| formula | symmetry | theory | result | experiment |
|---|---|---|---|---|
| Na7AsS2 | I4/mmm | HSE06+D3 | computed E_gap 1.31 eV | - |
| W7Ge | No. 129 | DFT-r2SCAN | computed E_gap 0.00 eV | - |
| high-temperature GeSe2 (001) | - | HSE06, as a correction to r²SCAN+rVV10 | HSE06 ionization potential of the most stable surface 6.18 eV; electron affinity χ calculated with HSE06 3.76 eV | - |
| CaLa2Pt3As3 | No. 167 | DFT-r2SCAN | shear modulus G 40 GPa; elastic modulus (E) 107 GPa | - |
| RbBaTa2Nb3O9 | No. 99 | DFT-r2SCAN | density 7.91 g/cm³; ΔE vs. competing phases 0 meV/atom; crystal binding energy relative to isolated atoms 6.71 eV atom⁻¹; total DOS at the Fermi energy 0.19 per eV per atom | - |
| In3Al7Sb10 (041) | No. 21 | r²SCAN+rVV10 | specific surface energy 0.76 J m⁻² | - |
| K2GeP2 | No. 72 | r²SCAN+rVV10 | density 2.54 g/cm³; ΔE vs. competing phases -27 meV/atom; crystal binding energy relative to isolated atoms 3.09 eV atom⁻¹ | - |
| BaCuP | No. 194 | r²SCAN+rVV10 | density 5.58 g/cm³; ΔE vs. competing phases -56 meV/atom; crystal binding energy relative to isolated atoms 4.20 eV atom⁻¹; total DOS at the Fermi energy 0.11 per eV per atom | - |
| Ti7WCu8P12 | No. 6 | DFT-r2SCAN | total magnetic moment per atom 0.00 μ_B/atom | - |
| HfTaV2ReOs | Cm | DFT-r2SCAN | incompressibility 249 GPa | - |
| Sc5In7Sn8 | No. 83 | DFT-r2SCAN | total magnetic moment per atom 0.00 μ_B/atom | - |
| CrVO4-type InPO4 | No. 63 | evGW0 | computed E_gap 5.95 eV | band gap 4.5 eV (orthorhombic) |
| FeRu2Al3 | No. 65 | DFT-r2SCAN | average energy of a set of vacancies 1.50 eV | - |
| InGaAl2O6 | No. 15 | DFT-r2SCAN | total magnetic moment per atom 0.00 μ_B/atom | - |
| TiB4 | No. 191 | DFT-r2SCAN | E_form -0.33 eV atom⁻¹ | - |
| ScZr3Si5Sb | No. 63 | DFT-r2SCAN | incompressibility 123 GPa | - |